[DD-PBE0 on HSE06 geometries] alpha-quartz SiO2 [P3221], Pt on Si's site, charge +1, spin 1/2, about C2 symmetry, nucleus: O with 2 Si at 1.60 to 1.61 Å, 4.27 Å from the atom with the most spin, mean of 2 alike (remark: the ground state is unsure): isotropic ¹⁷O hyperfine coupling a = -4.69 MHz, axial ¹⁷O hyperfine coupling b (A∥ = a + 2b) = -2.64 MHz, quadrupole coupling eQVzz/h of ¹⁷O = -5.25 MHz, net spin on the atom (in its Voronoi cell) = 0.013 electrons